DFT results

We ran B3LYP-D4/C-PCM with no outer waters on [In(HO2)3(H2O)3] dissolved in water (octahedral, singlet, ligand bound by 3 O, protonated at O ×3; ligand, in any protonation state: peroxide) and found that its shortest In–O(ligand) bond length is 2.139 angstrom, its longest bond length from In to the ligand's O is 2.153 Å, its length of the shortest In–OH₂ bond is 2.289 angstrom and its greatest indium–oxygen bond length to an aqua ligand is 2.302 angstrom.